pristine (-111) facet of m-HfO2, C atom (bonded to 3 H and Ga, and to Hf of the surface) of intact adsorbed GaMe3, coverage 0.76 per nm² by r2SCAN ΔSCF on r2SCAN+rVV10 geometries (remark: not checked against measurements) => C 1s BE shift relative to C coordinated to 3 H and one Ga in trimethylgallium (TMG) vapor -0.94 eV, initial-state part of the C 1s shift (relative to C bonded to 3 H and Ga in gaseous GaMe3) 0.43 eV, final-state (screening) part of the C 1s shift (relative to C bonded to 3 H and Ga in gaseous GaMe3) -1.37 eV
ZnO:Lu (P63mc, [Lu] = 1.2×10²¹ cm⁻³, 2.78% of Zn sites), periodic array of neutral dopants, at the undoped r2SCAN lattice, no spin-orbit coupling by LAK on r2SCAN geometries (remark: the same calculation in HSE06 missed its lab check) => calculated bandgap shift upon doping, measured between the host-like band edges 0.031 eV
V + Pb system (two neutral atoms in free space), lowest electronic state found, classical scattering by the repulsive part of the potential, by centre-of-mass energy by scalar-relativistic Hartree-Fock (remark: not checked against measurements) => transport cross-section σtr at E = 100 eV 5.05 Å², transport cross-section σtr at E = 300 eV 3.07 Å², transport cross-section σtr at E = 1000 eV 1.65 Å², transport cross-section σtr at E = 3000 eV 0.884 Å²
otherwise H-passivated Si(001)-2×1 surface with rebonded SB steps, reaction Ge2H6(g) → GeH3* + GeH3* (dissociative adsorption) at two neighbouring rebonded atoms at a step's foot (bare Si and bare Si), 4.73 nm² cell by transition-state theory on rev-vdW-DF2//r2SCAN+rVV10 (remark: r2SCAN+rVV10 missed its lab check on barriers) => log10 of the reaction rate per free site in s⁻¹ from the gas at 1 Torr and 400 °C 3.1, log10 of the reaction rate per free site in s⁻¹ from the gas at 1 Torr and 600 °C 2.8, log10 of the reaction rate per free site in s⁻¹ from the gas at 1 Torr and 800 °C 2.6, log10 of the reaction rate per free site in s⁻¹ from the gas at 1 Torr and 1000 °C 2.6, log10 of the rate coefficient in s⁻¹ for crossing the barrier out of the adsorbed state at 400 °C 9.5, log10 of the rate coefficient in s⁻¹ for crossing the barrier out of the adsorbed state at 600 °C 10.2
fragmentation pathway [AsClBr]⁺ → AsBr + [Cl]⁺ (gas phase) by ωB97M-V//ωB97X-D3(BJ) (remark: not checked against measurements) => reaction energy for dissociation at 0 K 7.62 eV
gas-phase dissociative ionization e⁻ + YHEt2 → YEt2⁺ + H + 2 e⁻ by CCSD(T)//ωB97X-D3(BJ) (remark: not checked against measurements) => thermochemical threshold at 0 K 8.30 eV
aqueous Si-O scission with HF2⁻ as the etching species (Si(OH)3-OSiH3 cluster for SiO2), 1 further explicit water, etchant at 1 mol/L, associative path by PBE0-D3(BJ)/SMD//B3LYP-D4 (remark: this method missed its lab check; the change with temperature is unreliable; with so few waters the separated reactants lie too high, so the etchant seems too reactive) => lg(k/s⁻¹) per bond from Eyring theory at 80 °C and c(etchant) = 1 mol/L 4.8
[MoO4]²⁻(aq) + C4H6O6(aq) ⇌ [MoO2(C4H3O6)(OH)(H2O)]²⁻(aq), ligand, in any protonation state: L-tartrate by ωB97M-V/SMD//B3LYP-D4 with no outer waters (remark: not checked against measurements, and ωB97M-V/SMD's mean absolute error on binding constants is 8.1 log units) => decimal logarithm of the equilibrium constant K at 25 °C 10.2, ΔrG⦵(25 °C) -58.5 kJ/mol